Relaxed structures from a DFT study of the gas-phase ligand exchange Hf(N(CH3)2)3Cp + Si2H6 → HfH(N(CH3)2)2Cp + CH3N(CH3)SiH2SiH3

They can include metastable forms and fragments. Learned potentials proposed many of the starting structures.

The products' complex (11 C, 29 H, 1 Hf, 3 N and 2 Si atoms, singlet), relaxed in ωB97X-D3(BJ):
46
pbc="F F F"
Hf -0.009 0.516 0.282
C 2.878 -0.438 1.353
H 3.257 0.031 2.284
H 2.337 -1.35 1.634
H 3.766 -0.736 0.759
N 2.023 0.46 0.607
C 2.748 1.666 0.24
H 2.1 2.366 -0.31
H 3.614 1.441 -0.414
H 3.142 2.196 1.131
C 1.274 0.687 -2.524
H 1.947 0.035 -1.949
H 0.931 0.123 -3.416
H 1.874 1.541 -2.901
N 0.163 1.141 -1.705
C -0.696 1.998 -2.494
H -1.119 1.467 -3.373
H -1.543 2.38 -1.908
H -0.145 2.875 -2.894
C -2.665 -0.978 -0.958
H -3.124 -1.895 -1.363
H -2.597 -0.226 -1.76
H -3.32 -0.593 -0.165
N -1.324 -1.248 -0.424
C -0.507 -1.916 -1.456
H -0.56 -1.352 -2.397
H -0.859 -2.95 -1.631
H 0.546 -1.961 -1.137
C -0.82 2.807 0.817
H -0.484 3.611 0.162
C -0.145 2.332 1.972
H 0.808 2.698 2.353
C -0.907 1.27 2.518
H -0.643 0.671 3.389
C -2.061 1.101 1.713
H -2.849 0.369 1.883
C -2.011 2.048 0.665
H -2.758 2.171 -0.119
Si -1.284 -2.296 1.073
H -1.853 -1.702 2.307
H -2.429 -3.202 0.631
H 0.157 -1.138 1.357
Si 0.469 -3.769 1.47
H 1.506 -3.638 0.408
H 0.064 -5.204 1.526
H 1.108 -3.41 2.766
